Calculated properties

When the reaction [C5H9O2]* + MoO2Cl2 → Cl* + [C5H9O2]MoO2Cl at a full inhibitor layer of pivalic acid (bound by tBuCOOH + OH* → C5H9O2* + H2O; 2.8 per nm²) on amorphous SiO2 with 4.1 OH per nm² (1.45 nm² cell, gas at 10 Pa) is calculated with transition-state theory on HSE06-D3(BJ)//r2SCAN+rVV10 (remark: not checked against measurements; one patch of a glass that a learned potential made; the slab has a lower form; with estimated vibrations), the log10(net TOF / s⁻¹) at 250 °C, without competing reactions is -11.7, the log10(net TOF / s⁻¹) at 400 °C, without competing reactions is -9.2 and the log10(net TOF / s⁻¹) at 550 °C, without competing reactions is -7.6.